Simulation summary

compound & case & functional & remark & solute binding energy relative to a substitutional site in bulk IrAl, negative if bound [eV] \\
\hline
Al-substituting Ni at the [001] symmetric tilt Σ5 (310) grain boundary in CsCl-type IrAl & solute at the most compressed Al site of the GB, 1 atom per 0.85 nm² & r2SCAN meta-GGA & not checked against measurements & 0.59 \\